Within r²SCAN, the (110) facet of HfTiRe [Imma] is found to have a specific surface energy of 2.7 J/m^2.